First-principles data

Ca1 Si1 Tc1 (P4/nmm) by r2SCAN+rVV10 → formation energy -0.4 eV per atom
ilmenite FeTiO₃ by DFT (r2SCAN) → formation energy -2.5 eV per atom; vs measured: formation enthalpy = -1235.5 kJ/mol (298 K)
O6 Sn1 Zr2 (C2/m) by r2SCAN+rVV10 → formation energy -3.0 eV per atom
Au2 Be3 (I4/mmm) by DFT (r2SCAN) → formation energy 0.0 eV per atom
Be1 Sb2 (P-3m1) by r2SCAN+rVV10 → formation energy 0.1 eV per atom
Sn1 Sr3 Te4 (Cm) by r2SCAN+rVV10 → formation energy -1.6 eV per atom
rhombohedral Ir₃Te₈ by r2SCAN+rVV10 → formation energy -0.3 eV per atom
In1 Li1 Mg2 S4 (P2/m) by DFT (r2SCAN) → formation energy -1.3 eV per atom
Ag1 Rh1 S2 (Fd-3m) by DFT (r2SCAN) → formation energy -0.3 eV per atom
Na3LiF2 (R-3m) by r2SCAN+rVV10 → formation energy -1.9 eV per atom
O3 Ta1 Tl1 (P4/nmm) by DFT (r2SCAN) → formation energy -2.4 eV per atom
Bi1 Li1 Sb2 (P4/mmm) by r2SCAN+rVV10 → formation energy -0.2 eV per atom
Cu1 Ga1 Mg1 (Imma) by DFT (r2SCAN) → formation energy -0.2 eV per atom
Be2 Ni3 Si4 (P-3m1) by DFT (r2SCAN) → formation energy -0.3 eV per atom
Br1 H3 Sr2 (P-3m1) by DFT (r2SCAN) → formation energy -1.1 eV per atom
Sr2Hg2SeS3 (Pm) by hybrid DFT (HSE06) → formation energy -1.3 eV per atom